Q: What does a mean-field microkinetic model on r²SCAN+rVV10//rev-vdW-DF2 (worse than guessing on published processes) give for the Mo(η3-C3H5)Cp(CO)2/purge/N2H4/purge sequence for thermal ALD of Mo on Mo(111) (doses: 10 Pa for 2 s then 100 Pa for 10 s, with 5 s purges) (remark: this model missed its lab check; the precursor already loosens a ligand as it lands; the model has no sink for the precursor's carbon, so any that stays limits growth; saturation is unsure, as dense layers rebuild the surface; no growth of Mo, with solid MoC favoured; that may be false, as this functional puts deposition too far uphill)?
A: The net areal density of Mo atoms added per cycle at 300 °C is 0.00 atoms/nm² and the net areal density of Mo atoms added per cycle at 400 °C is 0.00 atoms/nm².

Task: estimate the result of a mean-field microkinetic model on optB88-vdW//rev-vdW-DF2 (worse than guessing on published processes) for thermal atomic layer deposition of MoSi2 from MoF5 followed by Si2Cl6 and then H2 on the Mo/Si-terminated (110) surface of tetragonal MoSi2 (doses: 10 Pa for 2 s then 100 Pa for 10 s then 100 Pa for 10 s, with 5 s purges) (remark: this model missed its lab check; growth from the precursor alone may be false; some by-products' volatility is assumed; self-limited growth).
Answer: net areal density of Mo atoms added per cycle at 100 °C 4.2 atoms/nm² and net areal density of Si atoms added per cycle at 100 °C 8.5 atoms/nm²

Q: What does a mean-field microkinetic model on rev-vdW-DF2 (worse than guessing on published processes) give for the thermal ALD cycle MoCl4 → purge → SiH2I2 → purge for Mo5Si3 on the Si-terminated (110) surface of Mo5Si3 (doses: 10 Pa for 2 s then 100 Pa for 10 s, with 5 s purges) (remark: this model missed its lab check; some by-products' volatility is assumed; by-products leave only because the model's crowding weakens their binding; self-limited growth, off the film's composition; the outcome rests on a by-product's vapour pressure, which is very unsure)?
A: The net areal density of Mo atoms added per cycle at 400 °C is 7.1 atoms/nm² and the net areal density of Si atoms added per cycle at 400 °C is 14 atoms/nm².